Simulation summary

## BiAlBr4 (P31)
r2SCAN+D4 results
calculated density: 4.44 g/cc
formation energy with respect to competing phases: 84 meV atom⁻¹

## Pr2FeIrO6 (P21/c)
r²SCAN results
volume: 12 Å³ per atom